DFT results

When the Y_Hf-Hᵢ complex in o-HfO₂ in Pca2₁, orthorhombic (charge -1, spin 1/2, about C1 symmetry) is calculated with DD-PBE0 on HSE06 geometries (remark: this charge is never the stable one; the electron may be partly the host's own), the net spin on all the H atoms is 0.47 electrons, the net spin on all the Hf atoms is 0.09 electrons, the net spin on all the O atoms is 0.45 electrons and the net spin on all the Y atoms is 0.00 electrons.